Computed values

According to HISS, La on Zr's site in monoclinic ZrO2 (P21/c) (net spin 2 μB at charge +1 and 1 μB at charge 0) (remark: the same atoms are lower as another defect; such values missed their lab check) has an energy of the effective phonon mode at charge +1, 1D configuration coordinate for the +1/0 transition of 38 meV, a reorganisation energy λ for q = 0, starting at the q = +1 equilibrium geometry of 1.43 eV, a dimensionless Huang–Rhys coupling constant S for the defect relaxing in charge state 0 from its charge +1 geometry of 33, an energy of the effective phonon mode at charge 0, 1D configuration coordinate for the +1/0 transition of 39 meV and an emission FWHM at 0 K for electron capture in charge state +1 of 0.62 eV.

At the r2SCAN meta-GGA level, Li(Al) in alpha-Al2O3 (N↑ − N↓ equivalent to 2 μB at q = +2 and 1 μB at q = +1) (remark: the spin is unsure; one charge would lose its carrier to a band; such values missed their lab check) shows an energy of the effective phonon mode at charge +2, 1D configuration coordinate for the +2/+1 transition of 42 meV, a reorganisation energy λ for q = +1, starting at the q = +2 equilibrium geometry of 0.69 eV, a dimensionless Huang–Rhys coupling constant S for the defect relaxing in charge state +1 from its charge +2 geometry of 7.9, an energy of the effective phonon mode at charge +1, 1D configuration coordinate for the +2/+1 transition of 70 meV and an emission FWHM at 0 K for electron capture in charge state +2 of 0.58 eV.

At the DD-r2SCAN level, Cu on Ge's site in rutile GeO2 (P42/mnm) (net spin 3 μB at charge 0 and 2 μB at charge -1) (remark: such values missed their lab check) shows an energy of the effective phonon mode at charge 0, 1D configuration coordinate for the 0/-1 transition of 38 meV, a reorganisation energy λ for q = -1, starting at the q = 0 equilibrium geometry of 1.27 eV, a dimensionless Huang–Rhys coupling constant S for the defect relaxing in charge state -1 from its charge 0 geometry of 26, an energy of the effective phonon mode at charge -1, 1D configuration coordinate for the 0/-1 transition of 42 meV and an emission FWHM at 0 K for electron capture in charge state 0 of 0.59 eV.

At the HSE06 hybrid DFT level, the (Be(Ga) + Mg(Ga)) complex in GaN (N↑ − N↓ equivalent to 0 μB at q = 0 and 1 μB at q = -1) (remark: one charge is never the lowest (negative U); the spin is unsure; one vibration describes it poorly; such values missed their lab check) shows an energy of the effective phonon mode at charge 0, 1D configuration coordinate for the 0/-1 transition of 53 meV and an energy of the effective phonon mode at charge -1, 1D configuration coordinate for the 0/-1 transition of 54 meV.

At the r2SCAN meta-GGA level, the (H(i) + O(i)) complex in bixbyite In2O3 (N↑ − N↓ equivalent to 1 μB at q = 0 and 0 μB at q = -1) (remark: one charge is never the lowest (negative U); such values missed their lab check) shows an energy of the effective phonon mode at charge 0, 1D configuration coordinate for the 0/-1 transition of 22 meV, a reorganisation energy λ for q = -1, starting at the q = 0 equilibrium geometry of 1.09 eV, a dimensionless Huang–Rhys coupling constant S for the defect relaxing in charge state -1 from its charge 0 geometry of 37 and an energy of the effective phonon mode at charge -1, 1D configuration coordinate for the 0/-1 transition of 26 meV.

At the r2SCAN meta-GGA level, N on O's site in HfSiO4 (I41/amd) (net spin 1 μB at charge +4 and 2 μB at charge +3) (remark: it has rearranged away from the named sites; the same atoms are lower as another defect; one charge is never the lowest (negative U); the spin is unsure; one vibration describes it poorly; such values missed their lab check) shows an energy of the effective phonon mode at charge +4, 1D configuration coordinate for the +4/+3 transition of 61 meV, a dimensionless Huang–Rhys coupling constant S for the defect relaxing in charge state +3 from its charge +4 geometry of 6.3, an energy of the effective phonon mode at charge +3, 1D configuration coordinate for the +4/+3 transition of 53 meV and an emission FWHM at 0 K for electron capture in charge state +4 of 0.42 eV.

At the HSE06 hybrid DFT level, Al on Zr's site in HfZrO4 (Pc) (net spin 2 μB at charge +1 and 1 μB at charge 0) (remark: the same atoms are lower as another defect; such values missed their lab check) shows an energy of the effective phonon mode at charge +1, 1D configuration coordinate for the +1/0 transition of 27 meV, a reorganisation energy λ for q = 0, starting at the q = +1 equilibrium geometry of 1.31 eV, a dimensionless Huang–Rhys coupling constant S for the defect relaxing in charge state 0 from its charge +1 geometry of 37, an energy of the effective phonon mode at charge 0, 1D configuration coordinate for the +1/0 transition of 31 meV and an emission FWHM at 0 K for electron capture in charge state +1 of 0.54 eV.

According to HSE06 hybrid DFT, C on La's site in hexagonal La2O3 (P-3m1) (net spin 2 μB at charge +3 and 1 μB at charge +2) (remark: the same atoms are lower as another defect; such values missed their lab check) has an energy of the effective phonon mode at charge +3, 1D configuration coordinate for the +3/+2 transition of 22 meV, a reorganisation energy λ for q = +2, starting at the q = +3 equilibrium geometry of 1.21 eV, a dimensionless Huang–Rhys coupling constant S for the defect relaxing in charge state +2 from its charge +3 geometry of 41, an energy of the effective phonon mode at charge +2, 1D configuration coordinate for the +3/+2 transition of 25 meV and an emission FWHM at 0 K for electron capture in charge state +3 of 0.48 eV.

According to HSE06 hybrid DFT, the (Mg(Hf) + V(O)) complex in baddeleyite-type HfO2 (at the O site with 3 Hf neighbors (average distance 2.08 Å), spin moment 1 μB in the +1 charge state and 0 μB in the 0 charge state) (remark: one charge is never the lowest (negative U); such values missed their lab check) has an energy of the effective phonon mode at charge +1, 1D configuration coordinate for the +1/0 transition of 28 meV, a reorganisation energy λ for q = 0, starting at the q = +1 equilibrium geometry of 1.54 eV, a dimensionless Huang–Rhys coupling constant S for the defect relaxing in charge state 0 from its charge +1 geometry of 42, an energy of the effective phonon mode at charge 0, 1D configuration coordinate for the +1/0 transition of 33 meV and an emission FWHM at 0 K for electron capture in charge state +1 of 0.59 eV.

According to r2SCAN meta-GGA, Cd(Ga) in β-Ga2O3 (#12) (at the Ga site with 6 O neighbors (average distance 2.00 Å), spin moment 2 μB in the +1 charge state and 1 μB in the 0 charge state) (remark: such values missed their lab check) has an energy of the effective phonon mode at charge +1, 1D configuration coordinate for the +1/0 transition of 31 meV, a reorganisation energy λ for q = 0, starting at the q = +1 equilibrium geometry of 0.51 eV, a dimensionless Huang–Rhys coupling constant S for the defect relaxing in charge state 0 from its charge +1 geometry of 9.5, an energy of the effective phonon mode at charge 0, 1D configuration coordinate for the +1/0 transition of 37 meV and an emission FWHM at 0 K for electron capture in charge state +1 of 0.41 eV.

At the r2SCAN meta-GGA level, N on O's site in ZrSiO4 (I41/amd) (net spin 1 μB at charge +2 and 0 μB at charge +1, in a metastable form at charge +1) (remark: one charge is never the lowest (negative U); the same atoms are lower as another defect; such values missed their lab check) shows an energy of the effective phonon mode at charge +2, 1D configuration coordinate for the +2/+1 transition of 48 meV, a reorganisation energy λ for q = +1, starting at the q = +2 equilibrium geometry of 1.20 eV, a dimensionless Huang–Rhys coupling constant S for the defect relaxing in charge state +1 from its charge +2 geometry of 21, an energy of the effective phonon mode at charge +1, 1D configuration coordinate for the +2/+1 transition of 50 meV and an emission FWHM at 0 K for electron capture in charge state +2 of 0.64 eV.

At the r2SCAN meta-GGA level, Al on Si's site next to C on Si's site in alpha-quartz SiO2 (P3221) (net spin 2 μB at charge +1 and 1 μB at charge 0) (remark: such values missed their lab check) shows an energy of the effective phonon mode at charge +1, 1D configuration coordinate for the +1/0 transition of 30 meV, a reorganisation energy λ for q = 0, starting at the q = +1 equilibrium geometry of 0.64 eV, a dimensionless Huang–Rhys coupling constant S for the defect relaxing in charge state 0 from its charge +1 geometry of 11, an energy of the effective phonon mode at charge 0, 1D configuration coordinate for the +1/0 transition of 38 meV and an emission FWHM at 0 K for electron capture in charge state +1 of 0.55 eV.

At the DD-r2SCAN level, Al(Ti) in rutile TiO2 (#136) (N↑ − N↓ equivalent to 2 μB at q = +1 and 1 μB at q = 0) (remark: depends on the cell's size; such values missed their lab check) shows an energy of the effective phonon mode at charge +1, 1D configuration coordinate for the +1/0 transition of 28 meV, a reorganisation energy λ for q = 0, starting at the q = +1 equilibrium geometry of 1.40 eV, a dimensionless Huang–Rhys coupling constant S for the defect relaxing in charge state 0 from its charge +1 geometry of 39 and an energy of the effective phonon mode at charge 0, 1D configuration coordinate for the +1/0 transition of 32 meV.

According to HSE06 hybrid DFT, Ga on Zn's site next to a vacancy of In in InGaZnO4 (P2/m) (with its cations ordered, on the In site with 6 O neighbours at a mean 2.19 Å, net spin 1 μB at charge -1 and 0 μB at charge -2) (remark: such values missed their lab check) has an energy of the effective phonon mode at charge -1, 1D configuration coordinate for the -1/-2 transition of 27 meV, a reorganisation energy λ for q = -2, starting at the q = -1 equilibrium geometry of 1.22 eV, a dimensionless Huang–Rhys coupling constant S for the defect relaxing in charge state -2 from its charge -1 geometry of 33 and an energy of the effective phonon mode at charge -2, 1D configuration coordinate for the -1/-2 transition of 33 meV.